Calculated properties

1. magnesium oxide, N incorporated on the O sublattice adjacent to Li incorporated on the Mg sublattice (NO–LiMg), charge 0, spin 1, about C2v symmetry, nucleus: O with 5 Mg at 2.06 to 2.09 Å and 1 Li at 2.16 Å, 2.98 Å from the atom with the most spin, mean of 4 alike: r2SCAN on HSE06 geometries (remark: in a test radical the isotropic part was over 25% off the all-electron value) a$_{iso}$(¹⁷O) -3.63 MHz, axial component of the ¹⁷O hyperfine tensor, (A∥ − A$_{iso}$)/2 -3.57 MHz
2. monoclinic HfO2 (space group P21/c), F on O's site next to In on Hf's site, charge +1, spin 1/2, on the O site with 3 Hf at a mean 2.08 Å, about C1 symmetry, nucleus: O with 3 Hf at 2.04 to 2.16 Å, 2.69 Å from the atom with the most spin: PBEsol on HSE06 geometries a$_{iso}$(¹⁷O) -7.03 MHz, axial component of the ¹⁷O hyperfine tensor, (A∥ − A$_{iso}$)/2 -17.5 MHz, oxygen-17 quadrupole coupling constant (QCC) -1.74 MHz, spin-up minus spin-down electron count in the atom's Voronoi cell 0.113 electrons
3. monoclinic zirconia (space group P2$_1$/c), Pd incorporated on the Zr sublattice (PdZr), charge +2, spin 1, about C1 symmetry, nucleus: O with 3 Zr at 2.06 to 2.14 Å, 4.75 Å from the atom with the most spin: r2SCAN on HSE06 geometries (remark: a lower, rearranged state exists; in a test radical the isotropic part was over 25% off the all-electron value) a$_{iso}$(¹⁷O) -6.24 MHz, axial component of the ¹⁷O hyperfine tensor, (A∥ − A$_{iso}$)/2 -6.70 MHz
4. argutite (germanium dioxide), O vacancy adjacent to Al incorporated on the Ge sublattice (VO–AlGe), charge 0, spin 1/2, about C2v symmetry, nucleus: O with 3 Ge at 1.87 to 1.93 Å, 1.87 Å from the atom with the most spin: r2SCAN on HSE06 geometries (remark: this charge is never the stable one; in a test radical the isotropic part was over 25% off the all-electron value) a$_{iso}$(¹⁷O) -161 MHz, axial component of the ¹⁷O hyperfine tensor, (A∥ − A$_{iso}$)/2 -16.3 MHz
5. HfSiO4 (space group I41/amd), B on Si's site next to N on O's site, charge +3, spin 1/2, about C1 symmetry, nucleus: O with 1 B at 1.41 Å and 2 Hf at 2.13 to 2.34 Å, 2.58 Å from the atom with the most spin: HSE06 a$_{iso}$(¹⁷O) -0.04 MHz, axial component of the ¹⁷O hyperfine tensor, (A∥ − A$_{iso}$)/2 -1.74 MHz, oxygen-17 quadrupole coupling constant (QCC) -4.43 MHz, η$_Q$ 0.66, spin-up minus spin-down electron count in the atom's Voronoi cell 0.011 electrons, net p-electron spin within the atom's projector augmented-wave sphere 0.007 electrons
6. α-Al2O3 (space group R-3c), interstitial Ru, charge +1, spin 1/2, about Ci symmetry, nucleus: O with 4 Al at 1.85 to 1.99 Å, 4.69 Å from the atom with the most spin, mean of 2 alike: DD-PBE0 on HSE06 geometries a$_{iso}$(¹⁷O) -4.08 MHz, axial component of the ¹⁷O hyperfine tensor, (A∥ − A$_{iso}$)/2 -0.55 MHz, oxygen-17 quadrupole coupling constant (QCC) 2.30 MHz, spin-up minus spin-down electron count in the atom's Voronoi cell 0.003 electrons
7. quartz (silica) (space group P3$_2$21), Sn incorporated on the Si sublattice adjacent to Al incorporated on the Si sublattice (SnSi–AlSi), charge 0, spin 1/2, about C1 symmetry, nucleus: O with 1 Si at 1.59 Å and 1 Al at 1.69 Å, 2.67 Å from the atom with the most spin: r2SCAN on HSE06 geometries (remark: HSE06, which gave the structure, may spread the hole too far; in a test radical the isotropic part was over 25% off the all-electron value) a$_{iso}$(¹⁷O) -6.39 MHz, axial component of the ¹⁷O hyperfine tensor, (A∥ − A$_{iso}$)/2 -12.1 MHz
8. beta-gallium oxide (space group C2/m), Li incorporated on the Ga sublattice adjacent to Ca incorporated on the Ga sublattice (LiGa–CaGa), charge -2, spin 1/2, on the Ga site with 4 O at a mean 1.84 Å and the Ga site with 6 O at a mean 2.00 Å, about C1 symmetry, nucleus: O with 3 Ga at 1.84 to 1.96 Å, 2.76 Å from the atom with the most spin: HSE06 a$_{iso}$(¹⁷O) -3.81 MHz, axial component of the ¹⁷O hyperfine tensor, (A∥ − A$_{iso}$)/2 -3.39 MHz, oxygen-17 quadrupole coupling constant (QCC) 7.01 MHz, η$_Q$ 0.08, spin-up minus spin-down electron count in the atom's Voronoi cell 0.016 electrons, s-orbital spin population in the atom's PAW sphere 0.001 electrons